Crystal; System; Theory; Remark; Core-level Si 2p3/2 binding energy (from the vacuum level of the adsorbate-free surface, calibrated to one measured line) [eV]; Core-level Si 2p3/2 binding-energy shift (relative to the substrate's own line) [eV]; Initial-state part of the Si 2p3/2 shift (relative to the substrate's own line) [eV]; Final-state (screening) part of the Si 2p3/2 shift (relative to the substrate's own line) [eV]
silicon (100) surface in the 2×1 reconstruction with one fluorine atom bonded to each dimer atom; "surface Si atom (bonded to F and 3 Si, and to N of the adsorbate; 1.2 Å below the adsorbate-free surface's top heavy atom) beside intact adsorbed Ti(NMe2)4, areal coverage of 0.85 per square nanometer"; r2SCAN ΔSCF on r2SCAN+rVV10 geometries; "its lab check passed, but had no case like this; partly dissociated, with a bond stretched by over 18%; at best metastable, as a reacted form is lower"; 106.73; 1.18; 0.93; 0.25